At the r2SCAN (VASP) level, Si_Ge at the (111) CTB in germanium in Fd-3m, No. 227 (charge 0) shows a Bader charge of Si (on the site nearest the fault plane) of 0.3 e, a shortest Si-Ge distance (on the site nearest the fault plane) of 2.418 Å, a displacement of Si off its site (on the site nearest the fault plane) of 0.00 Å, a Bader charge of Si (far from the fault) of 0.3 e, a shortest Si-Ge distance (far from the fault) of 2.418 Å and a displacement of Si off its site (far from the fault) of 0.00 Å.